Simulation summary

According to r²SCAN+rVV10, a bilayer of α-In2Se3-type In2S3 (fourfold side down) on α-In2Se3-type In2S3 (fourfold side up) midway between AcBbA BcCaB and AcBbA CaAbC stacking (sites lettered from the bottom, anions in capitals, doped by two symmetric gates, carriers at 300 K, atoms held fixed) (remark: not checked against measurements) has an electronic free energy relative to AcBbA BcCaB stacking with 3×10¹³ holes per cm² of 19.83 meV per unit cell, an electronic free energy relative to AcBbA BcCaB stacking with 1×10¹³ holes per cm² of 20.16 meV per unit cell, an electronic free energy relative to AcBbA BcCaB stacking with 0.3×10¹³ holes per cm² of 20.19 meV per unit cell, an electronic free energy relative to AcBbA BcCaB stacking with no carriers of 20.19 meV per unit cell, an electronic free energy relative to AcBbA BcCaB stacking with 0.3×10¹³ electrons per cm² of 20.21 meV per unit cell and an electronic free energy relative to AcBbA BcCaB stacking with 1×10¹³ electrons per cm² of 20.21 meV per unit cell.